ScClI₂ (C2/m, No. 12) was studied in HISS, where its theoretical band gap equals 3.56 eV.
Within DFT-PBEsol, a (112̄0) slab of intermetallic MoRhCo₂ (P3m1, No. 156) (film 4.0 angstroms in thickness) is found to have a surface energy of 2.75 J/m².
Within EV93, Fe3Ge (Pm-3m) is found to have a magnetic moment of 1.62 μB per atom. Measurements on Fe3Ge (Pm-3m) find a saturation moment per atom of 1.65 μB (cubic L1_2 (ε1), 0 K).
Within DFT-PBEsol, intermetallic Mg₆Ag₅Sn (Immm, No. 71) is found to have a density of states within about 0.4 eV of the Fermi level of 0.269 states/eV per atom.
V_Ge× (site 2 of 3) in Sn₄Ge₃Si₅ (Pmm2, No. 25) (24-atom simulation cell) was studied in DFT-r2SCAN, where its mean outward shift of the defect site's first shell of neighbours equals -0.477 Å and its largest shift of a host atom equals 1.957 Å.
Within DFT-PBEsol, a (001) surface slab of intermetallic Mg₅In₂Sn₂ (≈12-Å-thick layer, indices in the ordered crystal's lattice basis) (remark: doubtful) is found to have a density of states within about 0.2 eV of the Fermi level of 0.380 states/eV per atom.
Within DFT-r2SCAN, V_Mg× (6-fold site) in intermetallic Ba₆Mg₇ (R3̄m, No. 166) (in the magnesium-rich limit, using a cell of 26 atoms) is found to have a formation energy of 1.15 eV.
ordered In₀.₆Al₀.₄P₀.₈As₀.₂ (C2, No. 5) was studied in PET-OMAD-S (machine-learned potential), where its shear modulus (Hill average) equals 32.58 GPa, its Young's modulus (Hill average) equals 84.40 GPa, its Poisson's ratio (Hill average) equals 0.295, its Vickers hardness (empirical estimate) equals 4.920 GPa, its longitudinal speed of sound in a polycrystal equals 5.181 km/s and its transverse speed of sound in a polycrystal equals 2.792 km/s.
Within DFT-r2SCAN, a (010) slab of intermetallic ZrGa₂ (Cmmm, No. 65) (film 6.4 angstroms in thickness) is found to have a density of states within about 0.2 eV of the Fermi level of 0.335 states/eV per atom.
Within DFT-r2SCAN, intermetallic TiMnFeAl (F4̄3m, No. 216) (remark: doubtful) is found to have a lattice constant a of 6.041 Å, a density of 5.593 g/cm³, a mean distance to the nearest neighbour of 2.616 Å and a mean distance from Fe to its 8 nearest neighbours of 2.616 Å.
intermetallic Ag₄Zn (C2/m, No. 12) was studied in r2SCAN+SOC, where its density of states within about 0.2 eV of the Fermi level equals 0.258 states/eV per atom.
A (100) film of NbPt (about 9 Å thick) was studied in PBEsol+SOC, where its work function equals 4.83 eV.
Within OFR2, V_Mo× (site 4 of 4) in tantalum tungsten molybdenum phosphide TaWMo₄P₆ (P1, No. 1) (supercell size: 36 atoms, reference: pure elements) (remark: doubtful: it includes the strain energy of another functional's geometry) is found to have a formation energy of 1.92 eV.
Within DFT-PBEsol, C substituting for Si (site 2 of 4) in HfTi4Mo3Si8 (Pmm2) (1 in 16) is found to have a substitution energy of 1.54 eV.
Within DFT-r2SCAN, intermetallic Co₂PdPtNi₅ (Cm, No. 8) is found to have a volume of 11.7 Å³ per atom.
Sb_Au in palladium gold selenide Pd₂AuSe₃ (P3̄m1, No. 164) (1/6 substitution) was studied in DFT-r2SCAN, where its density of states within about 0.4 eV of the Fermi level equals 0.247 states/eV per atom.
the rhodium silver telluride RhAgTe₄ (P2/m, No. 10) was studied in DFT-PBEsol, where its formation energy equals -0.23 eV per atom.
Within DFT-r2SCAN, Au_Cu in copper trifluoride (R3̄c, No. 167) (1/8 substitution) (remark: doubtful) is found to have a substitution energy of 1.42 eV.
Within DFT-HSE06, a (101̄0) slab of Al₃PAs₂ (P6₃mc, No. 186) (film 6.9 angstroms in thickness) is found to have a theoretical band gap of 2.26 eV.
Within LAK, La_Ba in barium palladium aluminum silicide BaPdAlSi₂ (I4̄m2, No. 119) (1/5 substitution) is found to have a density of states within about 0.4 eV of the Fermi level of 0.237 states/eV per atom.
Within rev-vdW-DF2, BiIn₂SbTe₆ (Pm, No. 6) is found to have a formation energy of -0.21 eV per atom.
V_Ba× (site 1 of 3) in Ba₃MgTaNbO₉ (P3m1, No. 156) (supercell size: 30 atoms, reference: pure elements) was studied in BLYP (remark: doubtful: it includes the strain energy of another functional's geometry), where its formation energy equals 8.68 eV.
intermetallic Fe₂Pd₆Ag (C2/m, No. 12) was studied in EAM (force field), where its bulk modulus equals 180 GPa.
Within TM, a (001) slab of intermetallic Sr₃ZnIn (Cmcm, No. 63) (film 8.5 angstroms in thickness) is found to have a work function of 2.96 eV.
V_Ag× (site 1 of 5) in intermetallic PdAg₁₅ (P6̄m2, No. 187) (in the silver-rich limit, using a cell of 32 atoms) was studied in DFT (LDA) (remark: doubtful: it includes the strain energy of another functional's geometry), where its formation energy equals 1.34 eV.
A (111) film of Mg8SiSn3 (about 12 Å thick) was studied in DFT-PBEsol, where its electron affinity equals 3.16 eV.
The (110) surface of CuBO2 (I-42d) (12.2 Å film) was studied in DFT-HSE06, where its ionization energy equals 5.76 eV.
A neutral Y-on-Sn antisite in YAl4Sn (F-43m) (48-atom cell) was studied in optB88-vdW, where its density of states within about 0.4 eV of the Fermi level equals 0.558 states/eV per atom.
A (001) slab of B19 WIr (film 14.4 angstroms in thickness) was studied in DFT (LDA), where its work function equals 5.43 eV.
A (100) slab of La₃Si₂C₂ (I4/mmm, No. 139) (film 5.7 angstroms in thickness) was studied in vdW-DF3-opt1, where its work function equals 3.45 eV.
Within DFT (LDA), a sheet of HgPtCl6 (C2/m) (1 layer) (remark: doubtful: it includes the strain energy of another functional's geometry) is found to have a formation energy of -0.66 eV per atom.
Within DFT (LDA), the (110) surface of YMoN3 (P21/m) (6.0 Å film) (remark: doubtful: it includes the strain energy of another functional's geometry) is found to have a surface energy of 1.15 J/m².